Q: What does r2SCAN+rVV10 give for TaCoSe₅ in Cmcm, #63 (ε_[100] = +1.5%, uniaxial)?
A: The longest distance from Se to its first shell of neighbours is 2.652 Å and the mean transverse strain is -0.486 %.

Task: estimate the DFT-r2SCAN result for Zn₇S₃Se₄ in Imm2, #44 (biaxial ε∥ = +1%, (001) plane).
Answer: longest distance from Se to its first shell of neighbours 2.460 Å and strain normal to the (001) plane -1.200 %

Task: estimate the HSE06+D3 result for HfSe₃ (hafnium triselenide) in P2₁/m, #11 (ε_[010] = +0.75%, uniaxial).
Answer: longest distance from Se to its first shell of neighbours 2.855 Å and mean transverse strain -0.160 %

Q: What does DFT-r2SCAN give for ordered InTe₀.₅Se₀.₅ in Fmmm, #69?
A: The longest distance from Se to its first shell of neighbours is 2.630 Å.

Q: What does HSE06+D3 give for Hf2TiSe6 in C2/m (+0.5% uniaxial strain along [010])?
A: The longest distance from Se to its first shell of neighbours is 2.669 Å and the mean transverse strain is -0.102 %.

Q: What does DFT-HSE06 give for Pb₅SnS₅Se in Pm, #6 (ε_[100] = +1%, uniaxial)?
A: The longest distance from Se to its first shell of neighbours is 3.134 Å.

Task: estimate the r2SCAN+D3(BJ) result for LuSe₅ in Cmcm, #63 (P = 3 GPa).
Answer: longest distance from Se to its first shell of neighbours 2.982 Å and change in volume -8.686 %

Q: What does r2SCAN+D3(BJ) give for C₁₂H₆Se₆ in C2/c, #15 (P = 8 GPa)?
A: The longest distance from Se to its first shell of neighbours is 1.900 Å and the change in volume is -24.75 %.